[DFT-r2SCAN] Ba₄SiGeS₄Se₄ in Pm, #6, +1.5% uniaxial strain along [010]: lowest optical phonon at the zone centre (negative if imaginary) = 48.37 cm⁻¹, mean electronic relative permittivity = 4.790, long-wavelength refractive index (mean over directions) = 2.188
[optPBE-vdW] B2 rhodium aluminide in Pm3̄m, #221, +1% biaxial strain in the (111) plane: lowest optical phonon at the zone centre (negative if imaginary) = 251.8 cm⁻¹